Crystal	Space group	Theory	Theoretical density [g/cm^3]	Average nearest-neighbour interatomic distance [angstrom]	a-axis length [angstrom]	Unit-cell parameter c [angstrom]	Average Cd-site bond length (14 nearest neighbors) [angstrom]
HfCd	P4/nmm, tetragonal	DFT (PBEsol)	11.71	3.032	3.032	8.973	3.256